DFT results

Q: What does PBE give for the (11-20) face of Cd1 Se1 Te1 Zn1 (P3m1, #156) (4.3-Å-thick slab)?
A: The calculated direct band gap is 2.410 eV.